Compound, System, Theory, Remark, E_vac at the face with positive polarisation charge referenced to E_vac at the face with negative polarisation charge [eV]
a free-standing (001) film of 6 cation layers cut from polar orthorhombic (Pca21) Hf0.5Zr0.5O2, "polar axis c, Hf and Zr in alternate planes, with 1 × (3 O replaced by 2 N) on each face per 26 Å² cell, faces named by its polarization as cut", LDA on r2SCAN+rVV10 geometries, "not checked against measurements; the film left that phase as it relaxed, and what it became depends on the search", 1.36
unsupported 8-cation-layer (011) slab cleaved from ferroelectric o-HfO2 (Pca21), "polar along c, both faces bare", HSE06 on r2SCAN+rVV10 geometries, not checked against measurements; it may have no barrier to the lower form; only metastable, -2.18
a free-standing (111) film of 5 cation layers cut from polar orthorhombic (Pca21) ZrO2, "polar axis c, with 2 H2O taken up on each face per 46 Å² cell", LDA on r2SCAN+rVV10 geometries, not checked against measurements; it may have no barrier to the lower form; sensitive to the arrangement of H; only metastable, -0.92